First-principles data

## InAl2N3 (space group Cmc21, orthorhombic)
r²SCAN+rVV10 results
rigidity modulus: 103 GPa
tensile modulus: 261 GPa

## BeSnP2 (space group I-42d)
HSE06 with spin-orbit coupling where it matters, at 300 K results
n-type DOS effective mass md* at the HSE06 level: 0.87 m0

## CuGeAsTe (space group R3m, rhombohedral)
the bands' velocities (r²SCAN, with PBEsol's spin-orbit correction) results
Drude plasma frequency from r2SCAN, SOC-corrected where applicable: 2.40 eV

## Ca3CuON2 (space group P4/mmm, tetragonal)
r²SCAN, for the best-conducting or the mean polarisation results
lowest plasmon energy for the most conductive or the average polarisation: 1.32 eV